Computed values

r²SCAN run on Cs2AuPS4 [Pbcm] finished: volume = 31.8 Å³ per atom
r²SCAN run on V4Ni2P3 [Amm2, #38] finished: maximum local moment m_max = 1.05 Bohr magnetons, magnetisation μ0M = 0.00 T, magnitude of the spin polarisation of the Fermi-level density of states = 0.00 %, FM stabilisation energy against the most favourable competing order = -34 meV per magnetic atom